Simulation summary

crystal, space group, system, functional, average distance between the defect C and its 3 neighbouring Si atoms in a supercell of 64 lattice sites sampled at a single k-point [angstrom]
diamond cubic Si, "Fd-3m, No. 227", "substitutional In atom complexed with a C interstitial defect, charge -1, Cs symmetry", RPBE at r2SCAN's lattice, 1.781